First-principles data

- Nb5Ni in Cmmm, +2% [001] uniaxial strain: SOGGA density of states within about 0.2 eV of the Fermi energy 1.033 states/eV per atom
- C6H4S4 in P21/c, under 1.5 GPa: r2SCAN+rVV10 theoretical direct band gap 1.235 eV
- ScIrPdB2 in I-4m2, same cell size and shape as ScIrCoB2: r²SCAN elastic stiffness c33 500.6 GPa, elastic stiffness c44 156.9 GPa, ν (Hill average) 0.284, polycrystalline P-wave velocity 7.122 km/s, transverse elastic wave velocity in the polycrystal 3.909 km/s, Debye temperature from elastic wave velocities 579.1 K
- Zr4CrAlN2 in P-6m2: r²SCAN (remark: doubtful) cell volume per atom 16 A^3/atom